DFT results

1. MgHf<sub>2</sub>Nb<sub>3</sub>N<sub>6</sub> (space group C2/m, No. 12): r2SCAN unscreened Drude plasma frequency ħω_p 4.65 eV, minimum unscreened plasma energy over polarizations 2.78 eV, lowest plasmon frequency 17.55 eV, Q<sub>LSP</sub> (−ε′/ε″) at 633 nm 0.31, fraction of incident sunlight absorbed by an opaque specimen 39 %, VLT (10 nm film) 39 %
2. CaGa (space group I4/mmm, No. 139): r2SCAN unscreened Drude plasma frequency ħω_p 3.72 eV, minimum unscreened plasma energy over polarizations 3.25 eV, lowest plasmon frequency 12.59 eV, Q<sub>LSP</sub> (−ε′/ε″) at 633 nm 0.47, fraction of incident sunlight absorbed by an opaque specimen 41 %, VLT (10 nm film) 28 %
3. Mg<sub>2</sub>Ag<sub>7</sub>In<sub>2</sub> (space group Imm2, No. 44): r2SCAN unscreened Drude plasma frequency ħω_p 6.05 eV, minimum unscreened plasma energy over polarizations 5.31 eV, lowest plasmon frequency 7.76 eV, Q<sub>LSP</sub> (−ε′/ε″) at 633 nm 1.1, fraction of incident sunlight absorbed by an opaque specimen 22 %, VLT (10 nm film) 25 %
4. AgGeTe<sub>2</sub> (space group Pmn2<sub>1</sub>, No. 31): r2SCAN+rVV10 unscreened Drude plasma frequency ħω_p 2.99 eV, minimum unscreened plasma energy over polarizations 0.79 eV, lowest plasmon frequency 14.46 eV, fraction of incident sunlight absorbed by an opaque specimen 59 %, VLT (10 nm film) 47 %, hyperbolic bandwidth 1.06 eV